Calculated properties

With r2SCAN, we obtain for monoclinic Mg3B2N4 [P2/c, No. 13] a calculated direct band gap of 3.29 eV.
With r2SCAN+rVV10, we obtain for monoclinic Bi2GeS5 [P21/c, No. 14] a calculated direct band gap of 2.05 eV.
Calculations on AlBN2 [P21] with r2SCAN yield a calculated direct band gap of 2.58 eV.
With HSE06, we obtain for orthorhombic Cu2MgSnS4 (copper magnesium tin sulfide) [Pmn21, No. 31] a calculated direct band gap of 1.56 eV. Experimentally, Cu2MgSnS4 (I-42m) has a band gap of 1.6 eV.
With HSE06, we obtain for monoclinic P3N5 (triphosphorus pentanitride) [P21/c, No. 14] a calculated direct band gap of 4.85 eV.
With HSE06, we obtain for NiSO3·5H2O [P1] a calculated direct band gap of 5.14 eV.
With r2SCAN, we obtain for monoclinic MgInZrN3 [C2/m, No. 12] a calculated direct band gap of 2.19 eV.
Calculations on cubic Y2V2O7 [Fd-3m, No. 227] with r2SCAN+U yield a calculated direct band gap of 0.65 eV.
Calculations on rhombohedral Al2MoTe4 [R-3m, No. 166] with r2SCAN+rVV10 yield a calculated direct band gap of 0.33 eV.
Calculations on orthorhombic Cr2SiO4 (chromium(II) orthosilicate) [Fddd, No. 70] with r2SCAN+U+rVV10 yield a calculated direct band gap of 2.67 eV.
Calculations on triclinic LiSrLa5Mo2Tc3O18 [P1, No. 1] with HSE06 yield a calculated direct band gap of 1.91 eV, a density ρ of 6.84 g/cc and an energy relative to competing phases of 38 meV atom⁻¹.
With HSE06, we obtain for orthorhombic NiAlBO4 [Pnma, No. 62] a calculated direct band gap of 5.59 eV, a density ρ of 4.45 g/cc and an energy relative to competing phases of -12 meV atom⁻¹.